Calculated properties

r2SCAN meta-GGA gives PbCd2ZnSe4 (P1) (Cm order with 46% unlike pairs) a mean atomic volume of 28.9 Å^3/atom.

HSE06 hybrid DFT predicts that carbon diselenide (P42/mnm) has a calculated bandgap energy of 2.93 eV.

HSE06+D3 predicts that C6H18BGaO (P21/c) (at 1 GPa) has a calculated direct gap Eg,dir of 7.033 eV and a mh* (harmonic average over directions) of 3.628 mₑ.

GGA-PBEsol gives Ti3Co7 (C2/m) a mean atomic volume of 11.3 Å^3/atom.

OFR2 gives Bi6O8S (R-3) (at 2.5 GPa) a calculated direct gap Eg,dir of 2.043 eV.

optB88-vdW predicts that monoclinic L-histidine (C6H9N3O2) (remark: doubtful: it includes the strain energy of another functional's geometry) has a ΔHf of -0.35 eV atom⁻¹.

GGA-PBEsol predicts that Rb3K2CuAsP (R-3m) (R-3m order with 100% unlike pairs) has a ΔHf of -0.28 eV atom⁻¹.

r2SCAN meta-GGA predicts that ordered RbKMgSn0.5Si0.5 (Amm2) has an electron effective mass m* of 0.19 mₑ.

r2SCAN-L predicts that TiRhCu2 (I4/mmm) has a density of states N(E) averaged over approximately EF ± 0.2 eV of 0.422 states/eV per atom and a mean Fermi velocity ⟨vF⟩ of 3.755 10⁵ m/s.

WC gives TlCuBrI (P3m1) (remark: doubtful: it includes the strain energy of another functional's geometry) a ΔHf of -0.47 eV atom⁻¹.

GGA-PBEsol predicts that FeCoNi2 (Pmmm) has a theoretical density of 9.103 g/cc, an average nearest-neighbor distance of 2.421 Å, a unit-cell edge length a of 2.437 Å, a cell length b of 3.555 Å, a c-axis lattice parameter of 4.888 Å and an average of the 12 shortest interatomic distances from the Ni site of 2.465 Å.

GGA-PBEsol gives InAl4N2P3 (R3m) a ΔHf of -0.50 eV atom⁻¹.

DFT-LDA predicts that CsCl-type lanthanum antimonide (remark: doubtful: it includes the strain energy of another functional's geometry) has a ΔHf of -1.00 eV atom⁻¹. Experimentally, LaSb (NaCl type, Fm-3m) has a formation enthalpy of -70.8 kcal/mol.

M08-HX gives B2AsBi (R3m) (remark: doubtful) a calculated direct gap Eg,dir of 2.941 eV.

WC predicts that HfTe2 (P63mc) (-1.6% biaxial strain in the (0001) plane) has a density of states N(E) averaged over approximately EF ± 0.2 eV of 0.299 states/eV per atom.

GGA-PBEsol gives LaYO3 (R-3) (-0.75% biaxial strain in the (11-20) plane) an electron effective mass m* of 0.58 mₑ.